DFT results

The (11-20) surface of CdMgSSe [R3m] (8.4 Å film) was studied in PBE, where its surface energy equals 0.39 J/m².